crystal; functional; minimum Rh-Rh bond length between adsorbate and surface [angstrom]; internal Rh-F bond length of the adsorbate [angstrom]
RhF adsorbed on the Rh (111) facet; rev-vdW-DF2; 2.44; 1.87